Simulation summary

ZnCN2 (space group I-42d), (100) surface, ending in Zn over CN2, from the bulk band edges by hybrid DFT (HSE06) -> ionization energy 6.77 eV
indium niobium fluoride InNbF6 (space group Fm-3m, #225), (110) face, top layer 2 F, then InNbF2, from the bulk band edges by hybrid DFT (HSE06) -> ionization energy 7.84 eV
(3-2-12)-oriented B6Ba7NbO18 surface (space group R-3, #148), top layer O, then 2 O, from the bulk band edges by DFT (r2SCAN) -> ionization energy 2.74 eV
(311)-oriented tungsten dinitride surface (space group Fd-3m, #227), top layer a half-occupied layer of N, then W, from the bulk band edges by hybrid DFT (HSE06) -> ionization energy 5.88 eV
(210)-oriented antiperovskite BiCa3N surface (space group Pm-3m, #221), top layer a half-occupied layer of CaBi, then Ca2N, from the bulk band edges by DFT (r2SCAN) -> ionization energy 3.09 eV
(110)-oriented Bi2Ge2O7 surface (space group C2/m, #12), top layer O, then O and Bi, from the bulk band edges by hybrid DFT (HSE06) -> ionization energy 6.92 eV
(110)-oriented chalcopyrite zinc germanium dinitride surface, top layer N, then ZnGe, from the bulk band edges by DFT (r2SCAN) -> ionization energy 6.18 eV
barium strontium titanium oxide BaSr3Ti4O12 (space group I4mm, #107), (100) face, top layer BaSr3O4, then Ti4O8, from the bulk band edges by hybrid DFT (HSE06) -> ionization energy 4.20 eV
(010)-oriented F2O9Pb2Ti4 surface (space group C2/m, #12), top layer F2O9Pb2Ti4, then F2O9Pb2Ti4, from the bulk band edges by DFT (r2SCAN) -> ionization energy 6.24 eV
(331)-oriented cobaltous fluoride surface (space group Fm-3m, #225), top layer F, then Co, from the bulk band edges by r²SCAN+U -> ionization energy 7.23 eV
calcium aluminum antimonide Ca3AlSb3 (space group Pnma, #62), (101) face, top layer a half-occupied layer of Ca2Sb2, then Ca, from the bulk band edges by hybrid DFT (HSE06) -> ionization energy 3.32 eV
barium magnesium phosphide BaMg2P2 (space group I4/mmm, #139), (101) face, top layer P, then Mg, from the bulk band edges by DFT (r2SCAN) -> ionization energy 5.02 eV
(010)-oriented C6H8MnO4 surface (space group C2/c, #15), top layer MnH2O2, then 2 H, from the bulk band edges by hybrid DFT (HSE06) -> ionization energy 6.27 eV
SrZn(CO3)2 (space group R-3), (0001) surface, ending in half a plane of Zn over CO3, from the bulk band edges by DFT (r2SCAN) -> ionization energy 6.78 eV
yttrium scandium sulfide YScS3 (space group Pnma, #62), (121) face, top layer S, then 2 S, S and S, from the bulk band edges by DFT (r2SCAN) -> ionization energy 6.33 eV
Ca2CoTeO6 (space group P21/c), (010) surface, ending in O over O, from the bulk band edges by hybrid DFT (HSE06) -> ionization energy 7.24 eV
(10-1)-oriented monoclinic yttrium oxide hydroxide surface, top layer H, then O, from the bulk band edges by DFT (r2SCAN) -> ionization energy 5.74 eV
(10-10)-oriented potassium germanium fluoride surface (space group P-3m1, #164), top layer K, then F, from the bulk band edges by DFT (r2SCAN) -> ionization energy 7.84 eV
copper zirconium fluoride Cu2ZrF8 (space group I222, #23), (001) face, top layer Cu, then 2 F, from the bulk band edges by DFT (r2SCAN) -> ionization energy 7.85 eV
indium aluminum arsenide InAlAs2 (space group R3m, #160), (01-18) face, top layer As, then InAlAs, from the bulk band edges by hybrid DFT (HSE06) -> ionization energy 5.34 eV
C7H6AgF3N4O3S (space group P21), (101) surface, ending in H over F (out of CNHF), CNH (out of CNHF) and 2 C, from the bulk band edges by hybrid DFT (HSE06) -> ionization energy 6.12 eV
(001)-oriented GeO5Sn3 surface (space group P21, #4), top layer a half-occupied layer of Sn, then Sn, from the bulk band edges by DFT (r2SCAN) -> ionization energy 4.73 eV
(100)-oriented BiCa4OP surface (space group I4mm, #107), top layer BiCa4OP, then BiCa4OP, from the bulk band edges by DFT (r2SCAN) -> ionization energy 3.71 eV
monoclinic strontium chromate(VI), (001) face, top layer O, then 2 O, from the bulk band edges by hybrid DFT (HSE06) -> ionization energy 8.57 eV